{"compound": "FeMn2P", "space_group": "No. 82", "method": "r2SCAN", "density [g/cm³]": 6.63, "energy above competing phases [meV/atom]": 89, "cohesive energy [eV/atom]": 3.95, "states at Fermi level [per eV per atom]": 0.58}
{"compound": "Fe2Ba3O7", "space_group": "No. 68", "method": "r²SCAN+U", "largest atomic moment [μB]": 3.36, "magnetisation [T]": 0.55, "lead of parallel spins over the best other order [meV per magnetic atom]": 1}
{"compound": "MnRb2Cl4", "space_group": "No. 139", "method": "PBE", "magnetic moment [μB per atom]": 0.00}
{"compound": "Fe2OCl4", "space_group": "No. 2", "method": "r²SCANh", "volume [Å³ per atom]": 26.1}
{"compound": "SrLu2ZnO5", "space_group": "P3m1", "method": "HSEsol", "volume [Å³ per atom]": 13.3}
{"compound": "AuTlTe2", "space_group": "No. 63", "system": "treated as non-magnetic", "method": "r²SCAN+rVV10", "density [g/cm³]": 8.75, "cohesive energy [eV/atom]": 2.87, "states at Fermi level [per eV per atom]": 0.26}
{"compound": "Sr2Co2O5", "space_group": "Pbam", "method": "r²SCAN+U", "calculated least direct gap [eV]": 1.60}
{"compound": "PdLaO3", "space_group": "No. 167", "system": "double counting: following, kelvin: 600", "method": "PBEsol+DMFT at 600 K, paramagnetic", "paramagnet's gap by DMFT [eV]": 0.0, "mass enhancement by DMFT": 1.5, "electronic heat capacity coefficient γ by DMFT, per formula unit [mJ/(mol K²)]": 6.3, "paramagnet's largest lasting local moment along one axis by DMFT [μB]": 0.2, "largest instantaneous local moment along one axis by DMFT [μB]": 1.18}
{"compound": "SnZrSe2S", "space_group": "No. 62", "method": "HSE06+D3", "calculated band gap [eV]": 1.15}
{"compound": "ScWC2", "space_group": "I41/amd", "method": "PBE", "magnetic moment [μB per atom]": 0.00}
{"compound": "CuZnO4H4", "space_group": "No. 7", "method": "r²SCAN+rVV10", "formation energy [eV per atom]": -1.10}
{"compound": "Hf3Sc2Bi2S12", "space_group": "No. 12", "method": "HSE06", "calculated band gap [eV]": 2.09}